Calculated properties

Crystal; Space group; Method; Formation enthalpy [eV per atom]
Ti2MoB6; P6/mmm; DFT-r2SCAN; -0.87
GdZr₆TaO₁₆; #1; DFT-r2SCAN; -3.64
MoSi2O7; Cccm; r²SCAN+U; -2.59
CaN₈; #229; DFT-r2SCAN; -0.19
Sc₃C₂F; #63; DFT-PBEsol; -1.35
K₂Zn₁₃Te₁₄; #115; DFT-r2SCAN; -0.62
AuBeAl; #216; DFT-r2SCAN; -0.17
CsNb₈Si₂Te₈; #83; r²SCAN+rVV10; -0.80
Ga2SiO5; Pnma; DFT-r2SCAN; -2.42
LiSc₃Rh₈Ga₄; #221; DFT-r2SCAN; -0.94
ZrNbSi₂SbSe; #129; DFT-r2SCAN; -0.82
Ba2Pd3PtTl2In2; Pm; DFT-r2SCAN; -0.63
BiCu₂SbS₄; #8; r²SCAN+rVV10; -0.32
SrCa₂(OH)F₅; #166; DFT-r2SCAN; -3.67
YBiOS2; P4/nmm; DFT-r2SCAN; -1.92
Ti4Au4C3; R-3m; DFT-r2SCAN; -0.68
WBSe₃; #160; HSE06+D3; -0.47
MgGa₂N₂; #156; DFT-r2SCAN; -0.54
HgVO₃; #1; r²SCAN+rVV10; -1.87
Pb2ZnNiO6; R3; r²SCAN+U; -1.19
Pt50SnBi; R-3; DFT-r2SCAN; -0.02
Ca3Y2Te6; C2/m; r²SCAN+rVV10; -1.80
AlTi₂Se₄; #12; r²SCAN+rVV10; -1.17
MnAlBO₄; #62; r²SCAN+U; -2.78
ThGe; #194; DFT-r2SCAN; -0.74
MoIn₃₁Sn₁₆Te₁₆; #3; r²SCAN+rVV10; -0.16
Ni₆Sc₂O₉; #162; r²SCAN+U; -1.98
chalcopyrite AgInS₂; #122; PBE0; -0.58
Tl₁₆SrLa₁₅Ti₁₅VO₆₄; #99; r²SCAN+U+rVV10; -2.96
Mg₃Te₂Se; #9; HSEsol; -1.14
antiperovskite La₃SnN; -; DFT-r2SCAN; -1.15
delafossite CuScO₂; #166; DFT-HSE06; -2.53